{"formula": "NiF3", "sg": "R-3", "xc": "GGA-PBEsol", "total magnetic moment per atom [μB per atom]": 0.25}
{"formula": "Cr3Si", "sg": "Fm-3m", "xc": "r2SCAN+SOC", "remark": "doubtful", "total magnetic moment per atom [μB per atom]": 0.50}
{"formula": "CeWO4 (cerium tungsten oxide)", "sg": "C2/c", "xc": "GGA-PBEsol", "total magnetic moment per atom [μB per atom]": 0.16}
{"formula": "HfTiCu3 intermetallic", "sg": "P4mm", "xc": "DFT-LDA", "total magnetic moment per atom [μB per atom]": 0.02}
{"formula": "Cr3Co4 intermetallic", "sg": "I4/mmm", "xc": "r²SCAN", "total magnetic moment per atom [μB per atom]": 1.44}
{"formula": "L21 CrCo2Ge", "xc": "SCAN", "total magnetic moment per atom [μB per atom]": 1.00}
{"formula": "VO2(R)", "case": "+1.2% uniaxial strain along [110]", "xc": "HSE", "total magnetic moment per atom [μB per atom]": 0.33}
{"formula": "Fe2CrCSn", "sg": "P4/mmm", "case": "-1% biaxial strain in the (001) plane", "xc": "r²SCAN", "total magnetic moment per atom [μB per atom]": 1.26}
{"formula": "Ca2VO4 (calcium vanadium oxide)", "sg": "I4/mmm", "xc": "WC", "total magnetic moment per atom [μB per atom]": 0.12}
{"formula": "Rb2CoF4 (rubidium cobalt fluoride)", "sg": "I4/mmm", "case": "+2% uniaxial strain along [110], other dimensions held", "xc": "HSE", "total magnetic moment per atom [μB per atom]": 0.43}
{"formula": "NiGa2S4", "sg": "C2/m", "case": "-4.5% biaxial strain in the (001) plane, other dimensions held", "xc": "HSE06+D3(BJ)", "total magnetic moment per atom [μB per atom]": 0.00}
{"formula": "RaMnTeO6", "sg": "P312", "xc": "DD-r2SCANH", "total magnetic moment per atom [μB per atom]": 0.33}
{"formula": "Fe2MnPt intermetallic", "sg": "Fm-3m", "xc": "MS-PBEl", "total magnetic moment per atom [μB per atom]": 2.41}
{"formula": "Co2Ge (cobalt germanide)", "sg": "Pnma", "case": "spins ferromagnetic", "xc": "HSE12s", "total magnetic moment per atom [μB per atom]": 1.02}
{"formula": "CrFeCo4Al2", "sg": "R-3m", "xc": "AM05", "total magnetic moment per atom [μB per atom]": 1.00}
{"formula": "Mn2Fe2Ni3 intermetallic", "sg": "R3m", "case": "at 10 GPa", "xc": "GGA-PBEsol", "total magnetic moment per atom [μB per atom]": 0.39}
{"formula": "Co2AgCu2In intermetallic", "sg": "P-6m2", "xc": "PBEsol+SOC", "total magnetic moment per atom [μB per atom]": 0.46}
{"formula": "MoAu8 intermetallic", "sg": "I4/mmm", "xc": "GGA-PBEsol", "total magnetic moment per atom [μB per atom]": 0.20}
{"formula": "Na2PuCl6 (sodium plutonium chloride)", "sg": "C2/m", "xc": "LDA+U+SOC", "total magnetic moment per atom [μB per atom]": 0.40}
{"formula": "Mo3MnSn2C2 (molybdenum manganese tin carbide)", "sg": "P3m1", "case": "on the lattice of Mo3MnGa2C2", "xc": "BEEF-vdW", "total magnetic moment per atom [μB per atom]": 0.13}
{"formula": "Ti5WCu4 intermetallic", "sg": "P4/mmm", "case": "on the lattice of Ti5WRu4", "xc": "GGA-PBEsol", "total magnetic moment per atom [μB per atom]": 0.27}
{"formula": "PbVS3 (lead vanadium sulfide)", "sg": "Cmc21", "case": "spins alternating (001) planes", "xc": "GGA-PBEsol", "total magnetic moment per atom [μB per atom]": 0.00}
{"formula": "CoV3Ge2 (cobalt vanadium germanide)", "sg": "P3m1", "xc": "r²SCAN", "remark": "doubtful", "total magnetic moment per atom [μB per atom]": 0.46}
{"formula": "Ni", "sg": "Fm-3m", "case": "+1.5% biaxial strain in the (110) plane, other dimensions held", "xc": "PBEsol+SOC", "total magnetic moment per atom [μB per atom]": 0.62, "observed": "unstrained Ni (Fm-3m): saturation moment per atom = 0.62 μB (ground state)"}